* low-density a-InGaZnO4 (ρ = 5.24 g/cm³), O atom (neighbours Ga at 1.86 Å (which has 4 O), Ga at 1.92 Å (5 O), In at 2.09 Å (4 O); 2.96 Å from the defect) at an O vacancy holding one H (charge +1; as H on metal; the missing O was bonded to 2 In and 2 Zn; nearest metals Zn at 1.7 Å, In at 2.3 Å, Zn at 2.4 Å, In at 2.8 Å and Zn at 4.3 Å): LAK ΔSCF on r2SCAN geometries (remark: not checked against measurements; a learned potential made the glass; includes a lasting rearrangement of the glass; without the cell's charged background, about 0.2 eV higher per unit of positive charge) O 1s core-level binding energy shift relative to the O average in the defect-free film -0.26 eV
* SiO2 on (001) silicon (model 3), O atom (bonded to 2 Si at 1.62 to 1.64 Å with an angle of 132°; 3.4 Å from the defect's centre; 1.6 Å into the Si from the interface) at a Si dangling bond (backed by three Si, a model of the Pb1 centre) (charge 0; spin moment 1 μB; 1.1 Å into the Si from the interface) in a stack: HSE06 ΔSCF (remark: atoms' shifts narrowly missed their lab check; one small model of the interface; the mean of any spin-split line) O 1s BE shift vs. the same atom without the defect -0.05 eV
* amorphous In-Ga-Zn oxide (In:Ga:Zn = 5:1:6), O atom (neighbours Ga at 2.02 Å (which has 4 O), Zn at 2.03 Å (4 O), In at 2.14 Å (5 O), In at 2.15 Å (5 O); 2.39 Å from the defect) at an O vacancy (charge 0; the missing O was bonded to 1 In, 1 Ga and 2 Zn; nearest metals Ga at 1.7 Å, In at 1.8 Å, Zn at 1.9 Å, Zn at 2.8 Å and Zn at 2.9 Å): LAK ΔSCF on r2SCAN geometries (remark: not checked against measurements; a learned potential made the glass) O 1s core-level binding energy shift relative to the O average in the defect-free film 0.44 eV
* alpha-quartz SiO2 (P3221), Sn on Si's site, charge 0, atom: O with 1 Si at 1.61 Å and 1 Sn at 1.91 Å, 1.9 Å from the defect: r2SCAN ΔSCF (remark: such values missed their lab check) O 1s binding energy shift with respect to the pristine bulk -0.55 eV, initial-state term of ΔEB(O 1s) (defective minus perfect crystal) 0.04 eV, final-state relaxation contribution to the O 1s BE shift from the perfect-lattice value -0.59 eV
* a-InGaZnO (In:Ga:Zn = 5:1:3), O atom (neighbours Zn at 2.07 Å (which has 4 O), In at 2.09 Å (6 O), In at 2.11 Å (6 O), In at 2.20 Å (5 O); 2.5 Å from the defect) at interstitial H (charge -1; as H on metal; nearest metals Zn at 1.7 Å, In at 2.0 Å, In at 3.0 Å, Zn at 3.1 Å and In at 3.5 Å): HSE06 ΔSCF on r2SCAN geometries (remark: not checked against measurements; a learned potential made the glass; usually not the lowest form at this charge; without the cell's charged background, about 0.2 eV higher per unit of positive charge) O 1s core-level binding energy shift relative to the O average in the defect-free film -0.66 eV
* MIM structure with a monoclinic HfO2(010) dielectric, TiN(001) electrodes and 3.7 × 10¹⁴ cm⁻² of excess O, O atom (bonded to 3 Hf at 2.02 to 2.16 Å; 2.7 Å from the defect's centre; 4.4 Å into the monoclinic HfO2(010) from the electrode's outer plane) at C on O's site (2.2 Å into the monoclinic HfO2(010) from the electrode's outer plane) in a stack: r2SCAN ΔSCF (remark: atoms' shifts narrowly missed their lab check; one small model of the interface) O 1s BE shift vs. the same atom without the defect -0.38 eV
* amorphous ternary oxide containing indium and gallium in a mole ratio of 1 to 5, O atom (neighbours Ga at 1.86 Å (which has 5 O), Ga at 1.91 Å (3 O), Ga at 1.95 Å (5 O); 2.29 Å from the defect) at an O vacancy holding one H (charge -1; as H on metal; the missing O was bonded to 3 Ga; nearest metals Ga at 1.9 Å, Ga at 2.0 Å, Ga at 2.6 Å, Ga at 3.2 Å and Ga at 3.4 Å): HSE06 ΔSCF on r2SCAN geometries (remark: not checked against measurements; a learned potential made the glass; metals trap two of the electrons, and in HSE06 such forms are almost never as stable as charge +1; without the cell's charged background, about 0.2 eV higher per unit of positive charge) O 1s core-level binding energy shift relative to the O average in the defect-free film -0.95 eV
* a-InGaZnO (In:Ga:Zn = 3:1:2), O atom (neighbours Zn at 1.88 Å (which has 4 O), Zn at 1.91 Å (4 O), In at 2.14 Å (6 O)), defect-free, quenched sample 2: LAK ΔSCF on r2SCAN geometries (remark: not checked against measurements; a learned potential made the glass) O 1s core-level binding energy shift relative to the O average in the defect-free film -0.20 eV
* amorphous SiO2 on amorphous InGaZnO4, O atom (bonded to 1 Sn at 1.92 Å and 2 In at 2.15 to 2.18 Å; bonded to the added Sn; 1.1 Å into the amorphous InGaZnO4 from the interface) at Sn on Ga's site with added H (charge +2; 3.1 Å into the amorphous InGaZnO4 from the interface) in a stack: r2SCAN ΔSCF on HSE06 geometries (remark: atoms' shifts narrowly missed their lab check; one small model of the interface) O 1s BE shift vs. the same atom without the defect 0.97 eV
* amorphous In-Ga-Zn oxide (In:Ga:Zn = 1:1:2), O atom (neighbours Zn at 1.92 Å (which has 4 O), Zn at 1.97 Å (4 O), Zn at 2.01 Å (4 O), In at 2.29 Å (6 O)), defect-free, quenched sample 6: LAK ΔSCF on r2SCAN geometries (remark: not checked against measurements; a learned potential made the glass) O 1s core-level binding energy shift relative to the O average in the defect-free film -0.13 eV
* SiO2 on Si0.5Ge0.5(001) strained to Si, O atom (bonded to 2 Si at 1.60 Å with an angle of 164°; 5.5 Å from the defect's centre; 3.6 Å into the amorphous SiO2 from the interface) at interstitial H (charge +1; 4.8 Å into the amorphous SiO2 from the interface) in a stack: HSE06 ΔSCF (remark: atoms' shifts narrowly missed their lab check; one small model of the interface; the alloy is an ordered stand-in) O 1s BE shift vs. the same atom without the defect 0.53 eV
* TiN(111)/o-Hf0.5Zr0.5O2/TiN(111) capacitor with 5.6 excess O atoms/nm², O atom (bonded to 2 Zr at 2.10 to 2.43 Å and 2 Hf at 2.13 to 2.33 Å; 4.0 Å into the orthorhombic Hf0.5Zr0.5O2 from the electrode's outer plane that the polarization points away from) in a stack: r2SCAN ΔSCF (remark: atoms' shifts narrowly missed their lab check; one small model of the interface; the oxide has a head-to-head domain wall; the shift's zero is unsure by a few tenths of an eV) O 1s binding energy minus its mean in orthorhombic Hf0.5Zr0.5O2 at a distance of 3 to 5.5 Å from the metal -0.19 eV